First-principles data

TASK run on nitrogen on the oxygen site near the interface of a-Al2O3 on a-InGa3Zn2O8, site in the amorphous Al2O3 film, 1.8 Å off interface 1, bonds to 2 aluminum and 1 gallium (remark: one site in one model; the glass itself may hold the carrier; the same calculation in HSE06 missed its lab check) finished: thermodynamic charge-state transition energy (+1/0) measured from the valence band top of amorphous InGa3Zn2O8 = 0.58 eV
HSE run on carbon on the oxygen site near the interface of a-HfO2 on a-InGa3Zn2O8, 6.8 Å from interface 2 on the amorphous InGa3Zn2O8 side (remark: one site in one model; one charge is only metastable; the glass itself may hold the carrier; includes a wider rearrangement of the stack; an unsure charge correction; its depth differs with its charge; this method missed its lab check) finished: thermodynamic charge-state transition energy (+4/+3) measured from the valence band top of amorphous InGa3Zn2O8 = 3.47 eV